Calculated properties

Crystal  Case  Method  Remark  Result
CH3C(CH2)NC(CH3)N adsorbed on Cu(111)  -  rev-vdW-DF2  -  smallest bond length between N of the adsorbate and Cu of the surface 1.94 Å; d_max(C-C) within the adsorbate 1.50 Å; max. C-N bond length (adsorbate) 1.41 Å
SiH(NMe2)3 adsorbed on bare Cu2O(111)  molecularly adsorbed at 0.81 per nm²  r²SCAN+rVV10  at best metastable, as a reacted form is lower in r2SCAN+rVV10  shortest N_ads–Cu_surf bond distance 1.96 Å; maximum adsorption-induced Si–N bond length change 0.099 Å; maximum adsorption-induced C–N bond length change 0.046 Å; maximum adsorption-induced Si–H bond length change -0.020 Å